Compound  Symmetry  Theory  Result
Tl2Y2ZrSe6  C2/m  r2SCAN+rVV10  magnitude of C_Q(Zr) 4.59 MHz; highest ν_NQR(Zr) 1.32 MHz
TlPbInF6  Imma, orthorhombic  r²SCAN  magnitude of C_Q(In) 255 MHz; highest ν_NQR(In) 42.5 MHz
MnScInSe3  Cmcm  r2SCAN+rVV10  magnitude of C_Q(Sc) 11.4 MHz; highest ν_NQR(Sc) 2.44 MHz; electric field gradient V_zz at In -2.10 ×10²¹ V/m²; electric field gradient asymmetry η at the indium nucleus 0.67; magnitude of C_Q(In) 39.1 MHz; highest ν_NQR(In) 6.28 MHz
KBa2IrO4  I4/mmm  r²SCAN  magnitude of C_Q(Ba) 33.9 MHz; highest ν_NQR(Ba) 18.1 MHz; electric field gradient V_zz at O 7.10 ×10²¹ V/m²; electric field gradient asymmetry η at the oxygen nucleus 0.32; magnitude of C_Q(O) 4.40 MHz; highest ν_NQR(O) 1.29 MHz
Y6CoSb2  P-62m, hexagonal  r2SCAN+rVV10  magnitude of C_Q(Sb) 34.3 MHz; highest ν_NQR(Sb) 10.3 MHz
CoPd2Te4  C2/m, monoclinic  r²SCAN  magnitude of C_Q(Pd) 9.61 MHz; highest ν_NQR(Pd) 2.59 MHz
LiLa3SiS7  P6_3, hexagonal  r²SCAN  magnitude of C_Q(La) 43.7 MHz; highest ν_NQR(La) 8.42 MHz; electric field gradient V_zz at Si -0.96 ×10²¹ V/m²; electric field gradient asymmetry η at the silicon nucleus 0.00
BaUZrS6  P-31c  r2SCAN+rVV10  magnitude of C_Q(S) 2.64 MHz; highest ν_NQR(S) 1.40 MHz